First-principles data

We ran r2SCAN (on a learned potential's structures, which DFT didn't relax again where its forces were small, with any size correction from that potential's own relaxations) on NaC₂O₂ (P2₁/c) and found that its migration barrier for Na by vacancies is 0.37 eV.